| crystal | symmetry | case | theory | remark | result |
|---|---|---|---|---|---|
| GaSe | - | sheet | r2SCAN meta-GGA | - | electron affinity 3.58 eV |
| thortveitite (Sc2Si2O7) | C2/m | Mg substituting for Sc, 16.7% Mg | DFT (PBE) | - | total spin moment per cell 0.999 μ_B; largest on-site spin moment 0.217 μ_B |
| Fe2Pt3PdNi2 | Cmmm | neutral Fe-on-Ni antisite defect, relative to the pure elements, supercell of 32 atoms | DFT (PBE) | - | formation energy -0.02 eV |
| tetragonal strontium acetylide | - | substitutional Y impurity at the Sr site, 1 out of 8 | DFT (PBE) | - | substitutional energy -0.16 eV |
| 3R-molybdenum(IV) selenide | R3m | sheet, N = 2 layers | TPSS | - | electron band mass 0.68 m_e |
| HfS3 | - | sheet | rev-vdW-DF2 | - | IP 6.10 eV |
| Ta3Nb2C5 | C2/m | neutral vacant C site (site 2 of 3), periodic cell with 30 atoms | r2SCAN meta-GGA | - | near-Fermi-level density of states (DOS, window half-width ≈ 0.4 eV) 0.323 states/eV per atom |
| Ta2TiC3 | I4/mmm | substitutional Zr impurity at the Ti site, 1 out of 5 | DFT (PBEsol) | - | near-Fermi-level density of states (DOS, window half-width ≈ 0.4 eV) 0.305 states/eV per atom |
| TaNbO5 | Pm | substitutional Cl impurity at the O site (next to 2 Ta), 1 out of 20 | DFT-LDA | doubtful: it includes the strain energy of another functional's geometry | substitutional energy 3.10 eV |
| Mg4SeTe3 | P-4m2 | substitutional P impurity at the Se site, 1 out of 4 | r2SCAN meta-GGA | - | calculated widest gap in the density of states around E_F 2.020 eV; calculated energy separation between the highest filled and lowest empty states 0.652 eV |
| MgCdZn2O4 | Cm | - | DFT (PBEsol) | - | bulk modulus K 124 GPa |
| NaTiAsCl | R3m | (11-20) surface, 3.5 Å film | DFT-LDA | - | nearest-neighbor distance averaged over all atoms 2.537 angstrom; extent of the slab's atomic coordinates along the surface normal 2.577 angstrom; separation of the closest pair of atoms 2.411 angstrom |
| LiVOS (11-20) | R3m | 5.9 Å thick film | DFT (PBEsol) | doubtful: the cells may differ in a second way, such as a distortion that only some of them made, so their differences needn't come from the stated change | IP 3.54 eV |
| Li4H3ZnN3 | Imm2 | substitutional In impurity at the Zn site, 1 out of 4 | PET-MAD-S 1.6 (machine-learned potential) | - | substitutional energy 0.83 eV |
| Ta2NbN3 | P-6 | neutral Ta-on-Nb antisite defect, periodic cell with 36 atoms | DFT-LDA | - | near-Fermi-level density of states (DOS, window half-width ≈ 0.4 eV) 0.114 states/eV per atom |
| Mn2SSe | R-3m | substitutional I impurity at the Se site, 1 out of 7 | optB88-vdW+U | doubtful | total spin moment per cell 0.014 μ_B; largest on-site spin moment 4.457 μ_B |